r2SCAN, against HSE06's band edges gives a magnesium interstitial defect (Mgᵢ) in Lu₂O₄ [C2/m] a donor CTL below the CB minimum of 4.28 eV, an acceptor level above the VBM of 1.91 eV and a deepest defect energy level (above the VBM or below the CBM, whichever is closer) of 2.43 eV.

HSE06 predicts that Cu2AlBS4 [I-4] has a computed direct band gap of 2.98 eV.

the study of a defect (r2SCAN, against HSE06's band edges, with one trapped carrier's self-interaction removed) predicts that a sodium interstitial defect (Naᵢ) in W₄Sr₇O₁₉ [C2/m] has a defect formation energy E_f (EF at midgap, most favorable chemical potentials) of 1.16 eV and a ΔEf of the interstitial (EF at mid-gap, μ of the pure element) of 0.26 eV.

r2SCAN gives L21 MnNi₂Ge a shear modulus of elasticity of 36 GPa and a Young's modulus E of 101 GPa.

rev-vdW-DF2 predicts that CO₂ [P4₂/mnm] has a magnetic moment of 0.0 μB per atom.

HSE06 with spin-orbit coupling gives Sn₄Ga₇Mg₄BiN₁₆ [I-4] a HSE06+SOC band gap of 0.47 eV, a HSE06 spin-splitting energy ΔE at the VBM of 0.000 meV, a coefficient of the k-linear term in the valence-band-edge spin splitting calculated with HSE06 of 0.01 eV Å, a Rashba character of the spin texture around the valence band maximum in HSE06 of 0.00 %, a HSE06 spin splitting at the conduction band minimum of 0.000 meV and a linear spin-splitting coefficient at the conduction band minimum (HSE06) of 0.00 eV Å.

r2SCAN+D4 predicts that Nb3Te4S2 [C2/m] has a ρ_calc of 6.27 g/cm^3, a formation energy ΔEcp relative to the most competing phases of 57 meV atom⁻¹ and a density of states at the Fermi energy of 0.32 per eV per atom.

r2SCAN predicts that the (11-1) surface of Sr8LaZr7O24 [P-1] has a γ_surf of 1.1 J/m^2.

r2SCAN gives BaB2S3O13 [Pnma] a computed E_gap of 7.2 eV.

r2SCAN gives a (0001)-oriented surface of Ir₃NiY₂ [R-3m] (no spin) a work function of 3.0 eV.

the study of adsorption in HSE06+D4 (starting from r2SCAN's structures) predicts that a (102)-oriented surface of Ni₄ScP₃ [P4/mmm] has a HSE06+D4 adsorption energy of hydrogen of 0.24 eV, an energy of adsorption of CO from the D4-corrected HSE06 hybrid functional of -1.44 eV and a difference in adsorption energies (H minus CO) at the HSE06-D4 level of 1.68 eV.

r2SCAN gives Zr3As [P42/n] a ρ_calc of 6.97 g/cm^3, a formation energy ΔEcp relative to the most competing phases of -48 meV atom⁻¹, a cohesive energy of the solid of 5.82 eV per atom and a density of states at the Fermi energy of 0.68 per eV per atom.

r2SCAN predicts that an aluminum interstitial defect (Alᵢ) in VS [P6₃/mmc] has an Al binding energy (one added atom) of -5.81 eV, a voltage on addition of one Al atom of -1.94 V, a lattice volume expansion due to a single aluminum interstitial of 21.0 Å^3 and a change in total cell magnetisation on addition of one aluminum atom of 1 μ_B.

r2SCAN+rVV10 predicts that CoY₄Te [Pnma] has a ρ_calc of 5.79 g/cm^3, a formation energy ΔEcp relative to the most competing phases of 43 meV atom⁻¹, a cohesive energy of the solid of 4.69 eV per atom and a density of states at the Fermi energy of 0.49 per eV per atom.

r2SCAN+rVV10 gives Ti₃Se₃S [P6₃/m] a shear modulus of elasticity of 51 GPa and a Young's modulus E of 123 GPa.

r2SCAN predicts that a (001)-oriented surface of NbTiBiO₆ [Pna2₁] has a γ_surf of 0.7 J/m^2.

PBEsol predicts that NbCuO₃ [C2/m] has a ρ_calc of 4.91 g/cm^3 and a formation energy ΔEcp relative to the most competing phases of 35 meV atom⁻¹.

r2SCAN+rVV10 gives a (21-30)-oriented surface of In₂SrP₂ [P6₃/mmc] a γ_surf of 0.9 J/m^2.

HSE06 gives scheelite-type AgTcO4 [I41/a] a computed E_gap of 3.5 eV.

HSE06 with spin-orbit coupling where it matters, at 300 K predicts that Sc3InS6 [Fdd2] (carriers: holes) has a hole density-of-states effective mass (HSE06) of 0.97 m_0.

r2SCAN gives Y7TaPd40Sn8 [I4/mmm] a V/N of 18 Å³/atom.

r2SCAN+rVV10 gives barite-type MnBaO₄ a magnetic moment of 0.2 μB per atom.

r2SCAN+U gives BiMnO₅As [P-1] a computed direct band gap of 2.73 eV and a computed Eg^SOC of 2.49 eV.

r2SCAN predicts that a (411)-oriented surface of AgCu₈ [I4/mmm] has a γ_surf of 1.6 J/m^2.

r2SCAN gives a (10-11)-oriented surface of Bi₂PtPd [P-3m1] a work function of 4.2 eV.

r2SCAN predicts that WHfO₄ [P-1] has a self-trapping energy for holes of 0.452 eV and a self-trapped hole (STH) level above Ev of 0.96 eV.

r2SCAN predicts that a (001)-oriented surface of CdAg₂GeTe₃Se [Cm] has a γ_surf of 0.2 J/m^2.

r2SCANh predicts that Ag16BiGa7B8S32 [P1] (no spin) has a computed E_gap of 2.3 eV.

r2SCAN predicts that Ru₄MnSr₁₀O₂₀ [I4/mmm] has a V/N of 14 Å³/atom.

r2SCAN predicts that a (110)-oriented surface of Re₂ZrHf [Fm-3m] has a γ_surf of 2.7 J/m^2.

r2SCAN+rVV10 predicts that a (10-17)-oriented surface of Bi₃AsTe₆ [R3m] has a γ_surf of 0.4 J/m^2.

r2SCAN gives a helium interstitial defect (Heᵢ) in CrB-type NiZr a He binding energy (one added atom) of -2.43 eV, a lattice volume expansion due to a single helium interstitial of 5.1 Å^3 and a change in total cell magnetisation on addition of one helium atom of 0.00 μ_B.